Compound	Case	Functional	Remark	Mean solute segregation energy relative to the most stable bulk Ru site (negative for binding) [eV]
C at the 22° (10 -9 -1 7)/(5 -11 6 7) asymmetric GB in hcp Ru	lowest arrangement found, 3.37 solute atoms per nm²	PBEsol	not checked against measurements	-1.67